Simulation summary

Within r2SCAN with half a core hole, an O atom (neighbours Zn at 1.94 Å (which has 4 O), In at 2.13 Å (5 O), In at 2.27 Å (4 O), In at 2.38 Å (5 O); 3.78 Å from the defect) at an O vacancy (charge 0; the missing O was bonded to 2 In and 1 Ga; nearest metals In at 2.0 Å, In at 2.4 Å, Ga at 2.6 Å, Zn at 3.1 Å and In at 3.8 Å) in amorphous indium gallium zinc oxide with an atomic ratio of In:Ga:Zn = 1:1:2 (remark: such values missed their lab check; a learned potential made the glass) is found to have a shift of the onset of the O K-edge absorption (relative to the same atom without the defect) of -0.03 eV and a shift of the centroid of the O K-edge absorption (relative to the same atom without the defect) of -0.07 eV. Within ωB97X-D3(BJ), gaseous MoF5(SMe)⁻ (doublet, anion of: pentafluoro(methanethiolato)molybdenum) is found to have a Hirshfeld charge on the Mo atom of 0.81 e, a least positive Hirshfeld charge on one F atom of -0.35 e, a most positive Hirshfeld charge on one F atom of -0.29 e, a Hirshfeld charge on the methanethiolato ligand of -0.28 e, a Hirshfeld spin population on the Mo atom of 0.81 and a lowest Hirshfeld spin population on one F atom of 0.03. Within r²SCAN, a Ga atom (neighbours O at 1.89, 1.97, 1.97 and 2.06 Å; H at 1.64 Å; nearest metal Ga at 3.02 Å; 1.64 Å from the defect) at interstitial H (charge -1; as H on metal; nearest metals Ga at 1.6 Å, Zn at 1.8 Å, Ga at 3.0 Å, Ga at 3.3 Å and Zn at 3.4 Å) in amorphous indium gallium zinc oxide with an atomic ratio of In:Ga:Zn = 1:3:2 (remark: not checked against measurements; a learned potential made the glass; usually not the lowest form at this charge; without the cell's charged background, about 0.2 eV higher per unit of positive charge; with the core hole its sign may differ) is found to have an initial-state Ga 1s binding-energy shift (relative to its element's mean in the defect-free film) of -0.02 eV and an initial-state Ga 1s binding-energy shift (relative to the same atom without the defect) of -0.46 eV. A surface Ru atom (bonded to 6 Al and 4 Ru, and to N of the adsorbate; 0.1 Å above the adsorbate-free surface's top heavy atom) beside intact adsorbed aniline on pristine RuAl(110) (surface coverage 1.00 nm⁻²) was studied in r2SCAN ΔSCF on r2SCAN+rVV10 geometries (remark: its lab check passed, but had no case like this; its calibration, in a metal, may not carry over), where its core-level Ru 3d5/2 binding energy (from the Fermi level, calibrated to one measured line) equals 278.79 eV.